DFT (PBEsol) run on Sn₄S₄Te₃Se, 2D slab (remark: doubtful: the cell and its end members may not have kept one structure) finished: energy of mixing from SnSSe and SnSTe as such sheets = 5.446 meV/atom
PBE+D3 run on trigonal Ga₂TeSe (P-3m1, #164), 2D slab, 1-layer slab (remark: doubtful) finished: electron affinity = 3.6 eV
HSE06@PBE run on monoclinic GeSiO₄ (P2₁, #4), (001) surface plane, 21.1 Å thin film finished: ionization potential = 9.5 eV
DFT (PBEsol) run on rutile CrO2 (P42/mnm) finished: density of states within about 0.4 eV of the Fermi level = 0.327 states/eV per atom, spin polarisation near the Fermi level = 95.39 %, largest spin moment on one atom = 2.064 μB